First-principles data

- ErLuNi₂I (space group P6₃mc): DFT-r2SCAN ρ 8.72 g/cm3, decomposition energy (negative if stable) 71 meV/atom, total DOS at the Fermi energy 0.74 per eV per atom
- BaGa₂Si₂(103) (space group I4/mmm): DFT-r2SCAN E_vac − E_F 3.53 eV
- NbOBr₂ (space group C2): r²SCAN+rVV10 total magnetic moment per atom 0.00 μB/atom
- LaRh2In (space group Fm-3m), (110) surface: DFT-PBE E_vac − E_F 3.34 eV
- Zn2HfTiN4 (space group Pm): HSE06+D3 calculated E_g 2.63 eV
- BaAl₂S₄ (space group Cccm): DFT-HSE06 calculated E_g 4.82 eV; vs experiment: BaAl2S4 (cubic, Pa-3): band gap 4.1 eV
- MgZnF₄ (space group Cmmm): DFT-r2SCAN total magnetic moment per atom 0.00 μB/atom
- ReMnRh₃ (space group I4mm): DFT-r2SCAN average volume per atom 13.9 Å³ per atom
- LiMg2F5 (space group P21/m): DFT-r2SCAN total magnetic moment per atom 0.00 μB/atom
- rock-salt ZrC (space group Fm-3m): DFT-PBE formation energy from the elements -0.86 eV/atom; vs experiment: formation enthalpy -197 kJ/mol, or -1.02 eV/atom (cubic)
- Sc2SnSe4 (space group Pnma): DFT-HSE06 calculated E_g 1.48 eV
- ThZrO₄ (space group R3̄m): DFT-r2SCAN average volume per atom 12.8 Å³ per atom